DFT results

Formula	System	Theory	Remark	Arrhenius activation energy at 250 °C, relative to the adsorbed state [eV]	log10 of the forward rate constant from the adsorbed state (s⁻¹) at 250 °C	log10(k_−1/s⁻¹) for the reverse step at 250 °C	log10 of forward reaction events per site per second at 250 °C, disregarding the reverse reaction
amorphous SiO2 with 4.1 OH per nm²	reaction O-H* + Ru(tmm)(CO)3 → O-Ru(CO)3(tmm·H)* (Ru(tmm)(CO)3 = tricarbonyl(trimethylenemethane)ruthenium) at a full inhibitor layer of 1,3-dimethylimidazol-2-ylidene (bound by IMe + H* → C5H9N2*; 0.7 per nm²), 1.45 nm² cell, gas at 10 Pa	transition-state theory on HSE06-D3(BJ)//r2SCAN+rVV10	not checked against measurements; one patch of a glass that a learned potential made; the slab has a lower form; with estimated vibrations	1.24	0.1	3.2	-7.3